Simulation summary

[HSE06] cubic perovskite TiSrO₃, substitutional cerium on the strontium site (remark: not checked against measurements): emission linewidth at 300 K for electron capture by the +2 charge state = 0.69 eV
[rev-vdW-DF2] MoI₄* + SiH₃* → MoI₃* + SiH₃I* on Mo₅Si₃(110) (Si termination) (remark: this method puts whole depositions too far uphill): reaction energy E_rxn, non-interacting separate adsorbates = -1.14 eV
[r²SCAN] zinc-blende GeSi, substitutional cerium on the silicon site: distance between Ce and its nearest neighbor Ge in the 0 charge state = 2.77 Å, displacement of Ce from the lattice site in charge state 0 = 1.13 Å
[DD-r²SCAN] GaN, hydrogen interstitial adjacent to substitutional tin on the gallium site, spin-polarized, total moment 1 μB at charge state +1 and 0 μB at charge state 0, not the lowest-energy structure but a metastable one at charge state 0 (remark: one charge is never the lowest (negative U)): ε(+/0) − Ev = 2.38 eV, donor ionization energy (+/0) = 1.32 eV
[harmonic transition-state theory on optB88-vdW//rev-vdW-DF2] the reaction SiCl4* → SiCl3* + Cl* on Ni/Si-terminated NiSi(111) precovered with 6.9 Cl per nm², 1.16 nm² cell (remark: the same calculation in rev-vdW-DF2 missed its lab check on clean surfaces' barriers; the saddle has no imaginary mode on a rigid slab; the saddle is mainly another motion than the bond's breaking; may be too fast, as any rise to the separated fragments isn't counted): log10(kf/s⁻¹) at 200 °C = -9.9, log10(kf/s⁻¹) at 300 °C = -6.1, log10(kf/s⁻¹) at 400 °C = -3.4, log10 of the probability of reaction per impinging gas molecule at 300 °C, provided the layer does not block it = -17.6
[r²SCAN] a-In-Zn-O (cation ratio In:Zn = 1:2), O atom (bonded to 2 In and 2 Zn; 3.89 Å from the defect) at interstitial H (charge -1; as a hydroxyl; nearest metals In at 2.5 Å, In at 2.6 Å, In at 2.8 Å, In at 2.9 Å and In at 3.3 Å) (remark: not checked against measurements; a learned potential made the glass; metals trap two of the electrons, and in HSE06 such forms are almost never as stable as charge +1; includes a lasting rearrangement of the glass; without the cell's charged background, about 0.2 eV higher per unit of positive charge; with the core hole its sign may differ): initial-state chemical shift of the O 1s binding energy from its mean in the defect-free film = -0.11 eV, ΔEB(O 1s, initial state) with respect to the same site in the defect-free cell = 0.10 eV
[r²SCAN] diffusion of the pair of substitutional Mn and a vacancy on Al sites along the (112)[1-10] symmetric tilt grain boundary in θ-CuAl2 (remark: not checked against measurements; the defect's lowest form includes an antisite, and might come apart): segregation energy relative to the same defect in bulk CuAl₂ (negative = favourable) = -1.03 eV
[RPBE on r²SCAN geometries] Ni₂Si (#62), substitutional zirconium on the nickel site, energetically preferred site among the inequivalent ones (remark: not checked against measurements): defect formation energy of dissolved Zr, chemical potentials fixed by bulk Zr and bulk Ni = 0.72 eV
[PBE0-D3(BJ)//ωB97X-D3(BJ)] the gas-phase insertion Pt(CH3)3Cp + SiCl2 → Pt(SiCl2CH3)(CH3)2Cp (remark: the same calculation in ωB97M-V missed its lab check on transition metals' reaction enthalpies): heat of reaction ΔH at 298 K = -309.1 kJ mol⁻¹
[r²SCAN+rVV10 in VASP] Al_4 on single-layer MoTe₂, unreacted on the surface (remark: this method missed its lab check): E(heaped or upright) − E(flat-lying) = 0.46 eV
[r²SCAN] GaAs, arsenic vacancy adjacent to substitutional beryllium on the gallium site, charge 0, Cs symmetry, local vibrational mode: the 3rd highest of 3: harmonic wavenumber ν̃ = 303 cm^-1, harmonic vibrational frequency (64-site supercell, single k-point) = 304 cm^-1
[PBEsol on r²SCAN geometries] extra Co atom in amorphous phosphosilicate with eight Si per P, in the 0 charge state, mean over the most stable site of each cell (remark: not checked against measurements; the glass is a bond-switching model): solution energy referenced to bulk Co = 3.45 eV, solution energy with a gas-phase Co atom as reference = -2.37 eV
[HSE06 on r²SCAN geometries] ZnSe (F-43m) with Na on 3.12% of the Zn sites (6.9×10²⁰ cm⁻³), periodic array of neutral dopants, at the undoped r2SCAN lattice, no spin-orbit coupling (remark: not checked against measurements): E_VBM − EF (pristine host, rigid bands, equal hole concentration) = 0.147 eV, DOS at the Fermi level in the rigid-band approximation (undoped host, same hole density) = 7.1e+21 per eV per cm³
[HSE06 on r²SCAN geometries] amorphous InGaZnO₄ quenched at 3 K/ps, Zn atom (bonded to 4 O; 2.89 Å from the defect) at an O vacancy with one H 2.2 Å away (charge -1; as H on metal; the missing O was bonded to 1 In, 1 Ga and 2 Zn; the metals nearest to the vacant site are Ga at 1.7 Å, Zn at 1.8 Å, Zn at 2.3 Å, In at 2.4 Å and Zn at 2.9 Å) (remark: such values missed their lab check; a learned potential made the glass; metals trap two of the electrons, and in HSE06 such forms are almost never as stable as charge +1): ⁶⁷Zn NMR quadrupolar coupling parameter C_Q = -21.7 MHz
[RPBE ΔSCF on r²SCAN+rVV10 geometries] bare Cu(100), C atom (bonded to 3 H and C; one of 2 alike) of intact adsorbed acetylacetone (enol), coverage 0.99 per nm² (remark: not checked against measurements): core-level C 1s binding-energy shift (relative to C bonded to 3 H and C in gaseous Hacac, a mean over 2 such atoms, after adding the adsorbate-free surface's work function) = -1.91 eV
[r²SCAN+rVV10] GaN (wurtzite), Li content 12.5% and Hf content 25% of cation sites, 0 GPa, one Ga₃₀Hf₁₂Li₆N₄₈ quasirandom supercell, lowest of the unconstrained ferroelectric switching paths found, 48 formula units (remark: not checked against measurements): activation barrier for ferroelectric switching = 68.1 meV per formula unit
[r²SCAN] interstitial oxygen near the interface between amorphous HfO₂ and the underlying amorphous InGaZnO₄, 1.1 Å into the amorphous HfO2 from interface 2, bonded to 1 Hf + 1 O + 1 Zn at charge +2, bonded to 3 Hf at charge -2 (remark: one site in one model; the same calculation in HSE06 missed its lab check): spacing of the (q/q−1) and (q+1/q) charge transition levels, U_eff = ε(q/q−1) − ε(q+1/q), at q = -1 = -0.76 eV
[rev-vdW-DF2] CO adsorbate on RuSi(110) in the CsCl structure, terminated by both Ru and Si, carrying 12.3 preadsorbed O per nm², surface cell area 0.97 nm² (remark: the surface itself rearranges; the layer rearranges into a lower form than its reference; the search may have missed a lower arrangement of the layer; may include a further rebuilding of the surface): net Bader charge of the adsorbate = -0.21 e, adsorption-induced work function change = 0.28 eV, top harmonic vibrational frequency of the adsorbed species = 1979 cm^-1
[HSE06] monoclinic ZrO₂ (#14), fluorine interstitial adjacent to substitutional gallium on the zirconium site, ground-state configuration in each charge state (remark: not checked against measurements): ΔE^f (q = 0, hydrostatic, ΔV/V0 = -1.5%) = 69 meV, ΔE^f (q = 0, hydrostatic, ΔV/V0 = +1.5%) = -43 meV, change in defect formation energy at -2% biaxial strain in the (001) plane for charge state 0 = -295 meV, change in defect formation energy at +2% biaxial strain in the (001) plane for charge state 0 = 233 meV, ΔEf (q = 0) at -1% strain under uniaxial stress along [100] = 12 meV, ΔEf (q = 0) at +1% strain under uniaxial stress along [100] = 0 meV
[binary-encounter-Bethe (BEB) theory on Hartree-Fock orbitals with an ωB97M-V threshold] gaseous ZnH(SiH3), name: hydrido(silyl)zinc (remark: this method missed its lab check): total electron ionization (EI) cross-section maximum = 7.94 Å²
[transition-state theory on r²SCAN+rVV10 with PBEsol's prefactor] a single Fe adatom at an A step (with a square microfacet) of Ru(0001) (remark: this method missed its lab check on barriers; the slab's magnetism may be an artefact): rate constant k(25 °C) per path for terrace hops = 4e+08 s⁻¹, rate constant k(100 °C) per path for terrace hops = 2.4e+09 s⁻¹, rate constant k(250 °C) per path for terrace hops = 1.9e+10 s⁻¹, rate constant k(400 °C) per path for terrace hops = 5.8e+10 s⁻¹
[DD-r²SCAN] AlN, substitutional zirconium on the aluminum site adjacent to substitutional sulfur on the nitrogen site, ground-state configuration in each charge state (remark: not checked against measurements): lowest eigenvalue of the elastic dipole tensor in charge state -1, with the Fermi level at the VBM (positive for lattice expansion) = 26.3 eV, intermediate principal value of the elastic dipole tensor (positive = expansive) for charge state -1, Fermi level at the VBM = 34.9 eV, largest principal elastic dipole component, q = -1, Fermi level referenced to and set at the VBM (positive sign for lattice dilation) = 36.9 eV
[r²SCAN with a full core hole] amorphous In-Ga oxide (In:Ga = 1:5), O atom (neighbours Ga at 1.84 Å (which has 4 O), Ga at 1.85 Å (5 O), Ga at 1.95 Å (5 O)), defect-free, quenched sample 2, 1 eV broadening, energy scale calibrated to ZnO's measured peak (remark: not checked against measurements; a learned potential made the glass): absolute height of the 1st of 3 peaks in the oxygen K-edge absorption spectrum = 1.36 Mb, σ_abs at O K-edge peak 2 of 3 = 0.87 Mb, maximum cross-section of the 3rd of 3 peaks in the O K-edge absorption spectrum = 0.47 Mb
[HSE06] normal spinel Al₂MgO₄, substitutional iridium on the aluminum site (remark: this charge state isn't settled): distance between Ir and its nearest neighbor O in the +2 charge state = 1.93 Å, displacement of Ir from the lattice site in charge state +2 = 0.00 Å, distance between Ir and its nearest neighbor O in the +1 charge state = 1.98 Å, displacement of Ir from the lattice site in charge state +1 = 0.00 Å, distance between Ir and its nearest neighbor O in the 0 charge state = 2.04 Å, displacement of Ir from the lattice site in charge state 0 = 0.01 Å
[r²SCAN+rVV10] Hf-substituted wurtzite AlN (cation-site fraction 6.25%) with compensating cation vacancies (cation-site fraction 2.08%), (0001) thin film, in-plane biaxial strain -3%, one Al₄₄Hf₃N₄₈ quasirandom supercell, homogeneous ferroelectric switching along the path through the planar h-BN-like configuration (remark: this method missed its lab check; real films switch at far lower fields): Ec,int from the path's maximum slope, forward direction = 44.6 MV/cm, backward-switching intrinsic Ec, from the steepest gradient of the energy–polarization path = 44.7 MV/cm
[r²SCAN+rVV10] NF₃* on rutile SnO₂(110) fluorinated with 4.7 on-top and 4.7 bridging F per nm², 0.78 intact molecules per nm²: net Bader charge of the adsorbate = 0.01 e, adsorbate-induced shift of the vacuum level = -0.16 eV
[r²SCAN+rVV10] AlN (wurtzite), Zn content 8.33% and Hf content 8.33% of cation sites, (0001) film biaxially strained by -1%, one Al₄₀Zn₄Hf₄N₄₈ SQS, P reversal in 48 f.u., lowest path found, path unconstrained (remark: not checked against measurements): activation barrier for ferroelectric switching = 90.1 meV per formula unit
[r²SCAN with a full core hole] a-Ga-Zn-O (cation ratio Ga:Zn = 2:1), O atom (neighbours Ga at 1.82 Å (which has 4 O), Ga at 1.89 Å (5 O), Ga at 2.00 Å (5 O)), melt-quench model no. 4, without defects, 1 eV smearing, energy calibration from the experimental ZnO peak position (remark: such values missed their lab check; a learned potential made the glass): O K-edge onset energy (σ = 0.25 Mb) = 532.85 eV, absorption-weighted mean photon energy ⟨E⟩ at the O K edge from 528 to 548 eV = 539.00 eV, O K-edge XAS peak position (1st of 3 peaks) = 534.6 eV, O K-edge photoabsorption peak location (no. 2 of 3) = 540.0 eV, E_peak (O K-edge absorption, peak 3 of 3) = 544.7 eV
[B2GP-PLYP-D3(BJ)//ωB97X-D3(BJ)] gas-phase dissociative ionization e⁻ + Ti(NMe2)3(OSiH3) → Ti(NMe2)3⁺ + SiH3O + 2 e⁻ (remark: not checked against measurements): thermochemical threshold at 0 K = 10.97 eV
[r²SCAN] a-Ga-Zn-O (cation ratio Ga:Zn = 1:2), O atom (bonded to 1 Ga and 2 Zn; 2.81 Å from the defect) at interstitial H (charge +1; as a hydroxyl; nearest metals Ga at 2.3 Å, Zn at 2.4 Å, Ga at 2.4 Å, Ga at 2.6 Å and Zn at 2.7 Å) (remark: such values missed their lab check; a learned potential made the glass): oxygen-17 quadrupolar coupling C_Q = 4.71 MHz, electric-field-gradient (EFG) asymmetry η = 0.38
[r²SCAN] beta-Ga2O3 (C2/m), In on Ga's site next to Zr on Ga's site, charge +1, on the Ga site with 6 O at 1.94 to 2.07 Å, atom: O with 2 Ga at 1.88 to 2.12 Å, 1 Zr at 2.13 Å and 1 In at 2.23 Å, 2.1 Å from the defect: ground-state Bader charge of O = -1.34 e, shift in the QTAIM atomic charge of O from its value in the defect-free crystal = -0.03 e
[LAK on r²SCAN geometries] a-In-Zn-O (cation ratio In:Zn = 1:1), In atom (bonded to 6 O at 2.10 to 2.35 Å), sample 6, generated by quenching, no defect introduced (remark: such values missed their lab check, which had only other elements; a learned potential made the glass): ¹¹⁵In quadrupole coupling C_Q (eQV_zz/h) = 240 MHz